r2SCAN molecular dynamics run on (111) surface of copper, initially bare, with 27.3 hydrogen atoms added per square nanometer, recoil ejection of H from the surface, kick along the outward normal to the H atom, which has 3 H-Cu bonds to the surface and is outermost, 0.66 nm² cell at 0 K (remark: not checked against measurements) finished: outward kinetic energy left to the H once it has escaped (estimated after a recoil of 3.813 eV) = 1.25 eV